r2SCAN+U gives monoclinic CuHg$_{3}$O$_{4}$ (space group C2/c, #15) an enthalpy of formation of -0.50 eV per atom. LDA gives GaV4N3 (space group P63/mmc) an enthalpy of formation of -1.21 eV per atom. r2SCAN+rVV10 predicts that Cu2AuNbTe4 (space group P-42m) has an enthalpy of formation of -0.31 eV per atom. r2SCAN predicts that orthorhombic Hf$_{2}$BeSi (space group Amm2, #38) has an enthalpy of formation of -0.65 eV per atom. r2SCAN gives orthorhombic Nb$_{5}$Ni$_{2}$B$_{5}$ (space group Cmcm, #63) an enthalpy of formation of -0.71 eV per atom. r2SCAN predicts that hexagonal La$_{2}$NbIr$_{3}$Be$_{12}$ (space group P6/mmm, #191) has an enthalpy of formation of -0.41 eV per atom. r2SCAN+rVV10 gives tetragonal AgCuHgSiTe$_{4}$ (space group I$\bar{4}$, #82) an enthalpy of formation of -0.12 eV per atom. r2SCAN predicts that tetragonal Sr$_{3}$AlO$_{4}$Cl (space group P4/ncc, #130) (no spin) has an enthalpy of formation of -2.98 eV per atom. r2SCAN+rVV10 gives monoclinic BiSbTe$_{3}$ (space group C2/m, #12) an enthalpy of formation of -0.19 eV per atom. r2SCAN+rVV10 gives rhombohedral ZnAlSbTe (space group R3m, #160) an enthalpy of formation of -0.38 eV per atom. r2SCAN+rVV10 predicts that orthorhombic K$_{2}$Cd$_{3}$Te$_{4}$ (space group Pnma, #62) has an enthalpy of formation of -0.80 eV per atom. r2SCAN gives Ti2CSe (space group P63/mmc) an enthalpy of formation of -1.22 eV per atom. r2SCAN+U gives Hg2Ni3TeO8 (space group P2/c) an enthalpy of formation of -1.01 eV per atom. r2SCAN gives cubic Tl$_{2}$SnBr$_{6}$ (space group Fm$\bar{3}$m, #225) an enthalpy of formation of -0.90 eV per atom. r2SCAN gives CsInBi2Sb2 (space group Pnma) an enthalpy of formation of -0.32 eV per atom. r2SCAN+rVV10 gives NiPtS2Cl2 (space group P-3m1) an enthalpy of formation of -0.78 eV per atom. HSE06+D3 gives Zn4InPTe4 (space group R3m) an enthalpy of formation of -0.47 eV per atom. r2SCAN gives cubic TaFeAs (space group F$\bar{4}$3m, #216) an enthalpy of formation of -0.37 eV per atom. r2SCAN+rVV10 gives tetragonal ZnSnN$_{2}$ (space group P$\bar{4}$m2, #115) an enthalpy of formation of -0.14 eV per atom. r2SCAN+rVV10 predicts that cubic Zr$_{3}$Sn (space group Pm$\bar{3}$m, #221) has an enthalpy of formation of -0.42 eV per atom. r2SCAN predicts that monoclinic SrHfV$_{2}$WO$_{11}$ (space group Cc, #9) has an enthalpy of formation of -2.89 eV per atom. r2SCAN+rVV10 predicts that monoclinic MgCd$_{2}$PI$_{3}$ (space group Pm, #6) has an enthalpy of formation of -0.67 eV per atom. r2SCAN+rVV10 predicts that Be2NOF5 (space group P212121) has an enthalpy of formation of -2.52 eV per atom. HSE06 gives SrSn2P2 (space group R-3m) an enthalpy of formation of -0.55 eV per atom. Experimentally, NaSb (P21/c) has a formation enthalpy of -15.8 kcal/mol (monoclinic, 298 K). r2SCAN+rVV10 predicts that monoclinic NaSb (space group P2$_{1}$/c, #14) has an enthalpy of formation of -0.45 eV per atom. r2SCAN gives trigonal Ag$_{2}$GaAlO$_{4}$ (space group P$\bar{3}$m1, #164) an enthalpy of formation of -1.79 eV per atom. In experiments on ZnS (phase not stated), the formation enthalpy is -48.5 kcal/mol (298 K). HSEsol predicts that ZnS (space group P42/mnm) has an enthalpy of formation of -0.93 eV per atom. r2SCAN+rVV10 predicts that orthorhombic TiSeO$_{4}$ (space group Pna2$_{1}$, #33) has an enthalpy of formation of -1.85 eV per atom. r2SCAN gives K2CuVSe2S2 (space group Fdd2) an enthalpy of formation of -1.13 eV per atom. r2SCAN predicts that RbAlO2 (space group Pbca) has an enthalpy of formation of -2.79 eV per atom. HSE06+D3 predicts that hexagonal CsAuI$_{2}$ (space group P6$_{3}$/mmc, #194) has an enthalpy of formation of -0.77 eV per atom. r2SCAN+U predicts that rhombohedral SrMn(CO$_{3}$)$_{2}$ (space group R$\bar{3}$c, #167) has an enthalpy of formation of -2.18 eV per atom.